When the (1 0 1) surface of Ti3V2Re4Pd (P4/mmm) is calculated with r²SCAN, the surface formation energy is 3.09 J/m2.
We ran r2SCAN+rVV10 on the (1 3 0) surface of RbDy2CuS4 (Cmcm) (another cut) and found that its surface formation energy is 0.76 J/m2.
We ran RPBE on the (0 1 0) surface of Y2CdGa3Ge (Cmcm) and found that its ΔE_O (RPBE) is -0.73 eV.
We ran r2SCAN+U on cryolite-type Na3CuF6 (P2_1/c) and found that its mean atomic volume is 11.9 Å³ per atom.